{"compound": "Mg6PdPt5", "space_group": "Cmmm", "method": "r2SCAN", "occupation n_4d per Pd atom": 9.6, "normalized first moment of the occupied Pd 4d projected density of states about EF [eV]": -3.21, "occupation n_5d per Pt atom": 9.4, "normalized first moment of the occupied Pt 5d projected density of states about EF [eV]": -3.31}
{"compound": "SrLaCuAlO₅", "space_group": "Pbcm, #57", "method": "r2SCAN+U", "occupation n_5d per La atom": 1.2, "centre of gravity of the occupied La 5d states with respect to the top of the valence band [eV]": -3.04, "occupation n_4f per La atom": 0.2, "centre of gravity of the occupied La 4f states with respect to the top of the valence band [eV]": -2.13, "occupation n_3d per Cu atom": 9.2, "centre of gravity of the occupied Cu 3d states with respect to the top of the valence band [eV]": -3.63}
{"compound": "MgZr₄Te₈", "space_group": "C2/m, #12", "method": "r2SCAN+rVV10", "occupation n_4d per Zr atom": 3.0, "normalized first moment of the occupied Zr 4d projected density of states about EF [eV]": -2.98, "occupation n_5s per Te atom": 1.8, "normalized first moment of the occupied Te 5s projected density of states about EF [eV]": -11.59, "occupation n_5p per Te atom": 4.5, "normalized first moment of the occupied Te 5p projected density of states about EF [eV]": -3.20}
{"compound": "C₂₄H₂₆N₂O₂Si₂", "space_group": "P1̄, #2", "method": "r2SCAN+rVV10", "occupation n_2p per N atom": 3.6, "centre of gravity of the occupied N 2p states with respect to the top of the valence band [eV]": -3.85, "occupation n_1s per H atom": 0.6, "centre of gravity of the occupied H 1s states with respect to the top of the valence band [eV]": -4.91, "occupation n_3p per Si atom": 1.6, "centre of gravity of the occupied Si 3p states with respect to the top of the valence band [eV]": -3.64}
{"compound": "CaY₃Pd₄", "space_group": "P4/mmm, #123", "method": "r2SCAN", "occupation n_4d per Y atom": 2.0, "normalized first moment of the occupied Y 4d projected density of states about EF [eV]": -2.41, "occupation n_4d per Pd atom": 9.4, "normalized first moment of the occupied Pd 4d projected density of states about EF [eV]": -3.30}
{"compound": "RbBa(NH2)3", "space_group": "C2/c", "method": "r2SCAN", "occupation n_4p per Rb atom": 6.0, "centre of gravity of the occupied Rb 4p states with respect to the top of the valence band [eV]": -10.53, "occupation n_5p per Ba atom": 6.0, "centre of gravity of the occupied Ba 5p states with respect to the top of the valence band [eV]": -11.42, "occupation n_2p per N atom": 4.6, "centre of gravity of the occupied N 2p states with respect to the top of the valence band [eV]": -2.53}
{"compound": "Rh₄Sn₃Ge", "space_group": "Pm, #6", "method": "r2SCAN", "occupation n_4s per Ge atom": 1.4, "normalized first moment of the occupied Ge 4s projected density of states about EF [eV]": -8.87, "occupation n_4p per Ge atom": 2.5, "normalized first moment of the occupied Ge 4p projected density of states about EF [eV]": -3.50}
{"compound": "C₁₀H₈Br₂N₂Zn", "space_group": "C2/c, #15", "method": "r2SCAN+rVV10", "occupation n_2p per C atom": 2.8, "centre of gravity of the occupied C 2p states with respect to the top of the valence band [eV]": -5.15, "occupation n_4p per Br atom": 5.7, "centre of gravity of the occupied Br 4p states with respect to the top of the valence band [eV]": -0.97}
{"compound": "Pb2HgO2(SO4)", "space_group": "P-1", "method": "r2SCAN+rVV10", "occupation n_3p per S atom": 1.2, "centre of gravity of the occupied S 3p states with respect to the top of the valence band [eV]": -6.80, "occupation n_2p per O atom": 4.9, "centre of gravity of the occupied O 2p states with respect to the top of the valence band [eV]": -3.19}
{"compound": "SrCaGe₄", "space_group": "Immm, #71", "method": "r2SCAN", "occupation n_4s per Ge atom": 1.5, "normalized first moment of the occupied Ge 4s projected density of states about EF [eV]": -8.53, "occupation n_4p per Ge atom": 3.1, "normalized first moment of the occupied Ge 4p projected density of states about EF [eV]": -3.03}
{"compound": "FeTi₄(PO₄)₆", "space_group": "P1̄, #2", "method": "r2SCAN+U", "occupation n_3d per Fe atom": 6.1, "centre of gravity of the occupied Fe 3d states with respect to the top of the valence band [eV]": -3.29, "occupation n_3d per Ti atom": 1.9, "centre of gravity of the occupied Ti 3d states with respect to the top of the valence band [eV]": -4.80, "occupation n_3p per P atom": 1.0, "centre of gravity of the occupied P 3p states with respect to the top of the valence band [eV]": -6.09}
{"compound": "Ca2Cu4GaSi3", "space_group": "P-4m2", "method": "r2SCAN", "occupation n_3p per Si atom": 3.5, "normalized first moment of the occupied Si 3p projected density of states about EF [eV]": -3.00}
{"compound": "Ho₆CoTe₂", "space_group": "P6̄2m, #189", "method": "r2SCAN+rVV10", "occupation n_5p per Te atom": 4.3, "normalized first moment of the occupied Te 5p projected density of states about EF [eV]": -4.50}
{"compound": "double perovskite Ba₂GdRuO₆", "method": "r2SCAN", "occupation n_5p per Ba atom": 5.9, "centre of gravity of the occupied Ba 5p states with respect to the top of the valence band [eV]": -11.51, "occupation n_5d per Gd atom": 1.4, "centre of gravity of the occupied Gd 5d states with respect to the top of the valence band [eV]": -3.23, "occupation n_4f per Gd atom": 7.1, "centre of gravity of the occupied Gd 4f states with respect to the top of the valence band [eV]": -2.53}
{"compound": "CsK₃Tl₂Br₆", "space_group": "C2/m, #12", "method": "r2SCAN+rVV10", "occupation n_6p per Tl atom": 0.8, "occupation n_4p per Br atom": 5.6, "centre of gravity of the occupied Br 4p states with respect to the top of the valence band [eV]": -1.17}
{"compound": "NbVC₂", "space_group": "R3̄m, #166", "method": "r2SCAN", "occupation n_4d per Nb atom": 3.9, "occupation n_3d per V atom": 3.7, "normalized first moment of the occupied V 3d projected density of states about EF [eV]": -3.44, "occupation n_2p per C atom": 3.3, "normalized first moment of the occupied C 2p projected density of states about EF [eV]": -4.44}
{"compound": "Fr₄TcO₅", "space_group": "I4, #79", "method": "r2SCAN", "occupation n_4d per Tc atom": 4.4, "centre of gravity of the occupied Tc 4d states with respect to the top of the valence band [eV]": -5.73, "occupation n_2p per O atom": 5.0, "centre of gravity of the occupied O 2p states with respect to the top of the valence band [eV]": -3.79}
{"compound": "NbPd₆Bi", "space_group": "P4/mmm, #123", "method": "r2SCAN", "occupation n_6p per Bi atom": 3.2, "normalized first moment of the occupied Bi 6p projected density of states about EF [eV]": -4.12}
{"compound": "Yb₆IrO₁₂", "space_group": "R3̄, #148", "method": "r2SCAN", "occupation n_5d per Yb atom": 1.1, "centre of gravity of the occupied Yb 5d states with respect to the top of the valence band [eV]": -3.31, "occupation n_4f per Yb atom": 13.1, "centre of gravity of the occupied Yb 4f states with respect to the top of the valence band [eV]": -1.51, "occupation n_5d per Ir atom": 6.1, "centre of gravity of the occupied Ir 5d states with respect to the top of the valence band [eV]": -5.10}
{"compound": "Tl3TiF6", "space_group": "Immm", "method": "r2SCAN+U", "occupation n_2p per F atom": 5.6, "centre of gravity of the occupied F 2p states with respect to the top of the valence band [eV]": -5.71}
{"compound": "Mg₃Ag₄Ga", "space_group": "R3̄m, #166", "method": "r2SCAN", "occupation n_4d per Ag atom": 9.9, "normalized first moment of the occupied Ag 4d projected density of states about EF [eV]": -5.54, "occupation n_4s per Ga atom": 1.5, "normalized first moment of the occupied Ga 4s projected density of states about EF [eV]": -6.56, "occupation n_4p per Ga atom": 3.2, "normalized first moment of the occupied Ga 4p projected density of states about EF [eV]": -3.13}
{"compound": "Ca₈PdZn₂", "space_group": "C2/m, #12", "method": "r2SCAN", "occupation n_4d per Pd atom": 9.7, "normalized first moment of the occupied Pd 4d projected density of states about EF [eV]": -2.84, "occupation n_3d per Zn atom": 10, "normalized first moment of the occupied Zn 3d projected density of states about EF [eV]": -7.04}
{"compound": "VSiTe₃", "space_group": "P1̄, #2", "method": "r2SCAN+rVV10", "occupation n_3d per V atom": 3.8, "normalized first moment of the occupied V 3d projected density of states about EF [eV]": -1.24, "occupation n_3p per Si atom": 2.6, "occupation n_5s per Te atom": 1.8, "normalized first moment of the occupied Te 5s projected density of states about EF [eV]": -10.96, "occupation n_5p per Te atom": 4.3}
{"compound": "LiTiF₅", "space_group": "C2/c, #15", "method": "r2SCAN", "occupation n_3d per Ti atom": 1.7, "centre of gravity of the occupied Ti 3d states with respect to the top of the valence band [eV]": -2.82, "occupation n_2p per F atom": 5.6, "centre of gravity of the occupied F 2p states with respect to the top of the valence band [eV]": -1.63}
{"compound": "KV₁₀S₁₆", "space_group": "P2/c, #13", "method": "r2SCAN", "occupation n_3p per K atom": 6.0, "normalized first moment of the occupied K 3p projected density of states about EF [eV]": -13.94, "occupation n_3d per V atom": 3.7, "normalized first moment of the occupied V 3d projected density of states about EF [eV]": -2.38, "occupation n_3p per S atom": 4.6, "normalized first moment of the occupied S 3p projected density of states about EF [eV]": -3.70}
{"compound": "C₄H₆FeO₆", "space_group": "P2₁2₁2₁, #19", "method": "r2SCAN+U+rVV10", "occupation n_3d per Fe atom": 6.2, "centre of gravity of the occupied Fe 3d states with respect to the top of the valence band [eV]": -3.17, "occupation n_1s per H atom": 0.5, "centre of gravity of the occupied H 1s states with respect to the top of the valence band [eV]": -7.26, "occupation n_2p per C atom": 2.2, "centre of gravity of the occupied C 2p states with respect to the top of the valence band [eV]": -6.79}
{"compound": "CsTi₂Cl₇", "space_group": "P2/c, #13", "method": "r2SCAN+U+rVV10", "occupation n_5p per Cs atom": 6.0, "centre of gravity of the occupied Cs 5p states with respect to the top of the valence band [eV]": -7.17, "occupation n_3d per Ti atom": 2.4, "centre of gravity of the occupied Ti 3d states with respect to the top of the valence band [eV]": -2.37, "occupation n_3p per Cl atom": 5.5, "centre of gravity of the occupied Cl 3p states with respect to the top of the valence band [eV]": -3.00}
{"compound": "FeCo₂Ir₉", "space_group": "P4/mmm, #123", "method": "r2SCAN", "occupation n_3d per Fe atom": 6.5, "normalized first moment of the occupied Fe 3d projected density of states about EF [eV]": -3.67, "occupation n_3d per Co atom": 7.6, "normalized first moment of the occupied Co 3d projected density of states about EF [eV]": -2.95, "occupation n_5d per Ir atom": 7.9, "normalized first moment of the occupied Ir 5d projected density of states about EF [eV]": -3.61}
{"compound": "Cs3TlV2O8", "space_group": "P-3m1", "method": "r2SCAN", "occupation n_5p per Cs atom": 5.9, "centre of gravity of the occupied Cs 5p states with respect to the top of the valence band [eV]": -6.26, "occupation n_6s per Tl atom": 0.7, "centre of gravity of the occupied Tl 6s states with respect to the top of the valence band [eV]": -5.47, "occupation n_6p per Tl atom": 0.7, "centre of gravity of the occupied Tl 6p states with respect to the top of the valence band [eV]": -3.39}
{"compound": "Sr₂Pd₆Ge", "space_group": "Fm3̄m, #225", "method": "r2SCAN", "occupation n_4d per Pd atom": 9.5, "normalized first moment of the occupied Pd 4d projected density of states about EF [eV]": -2.89, "occupation n_4s per Ge atom": 1.4, "normalized first moment of the occupied Ge 4s projected density of states about EF [eV]": -9.58, "occupation n_4p per Ge atom": 2.9, "normalized first moment of the occupied Ge 4p projected density of states about EF [eV]": -3.70}
{"compound": "Fr₃PaTe₄", "space_group": "Cmmm, #65", "method": "r2SCAN+rVV10", "occupation n_6d per Pa atom": 2.8, "occupation n_5f per Pa atom": 1.7, "centre of gravity of the occupied Pa 5f states with respect to the top of the valence band [eV]": -0.95, "occupation n_5s per Te atom": 1.7, "centre of gravity of the occupied Te 5s states with respect to the top of the valence band [eV]": -10.08, "occupation n_5p per Te atom": 4.7}
{"compound": "Y2FeGa8", "space_group": "P4/mmm", "method": "r2SCAN", "occupation n_4d per Y atom": 2.5, "normalized first moment of the occupied Y 4d projected density of states about EF [eV]": -2.80, "occupation n_3d per Fe atom": 6.9, "normalized first moment of the occupied Fe 3d projected density of states about EF [eV]": -2.34, "occupation n_4s per Ga atom": 1.1, "normalized first moment of the occupied Ga 4s projected density of states about EF [eV]": -6.37}